First-principles data

1. Sb2Se3 in #62, neutral antimony antisite on the selenium site (Sb_Se) (3-fold site), 40-atom cell, Se-rich: PBE+D3(BJ) formation energy E_f 1.98 eV
2. ordered AlP0.75As0.25 in #38, neutral copper interstitial (Cu_i), 32-atom cell: DFT (PBEsol) theoretical largest energy gap near the Fermi level 1.113 eV, theoretical highest occupied to lowest unoccupied eigenvalue gap 0.000 eV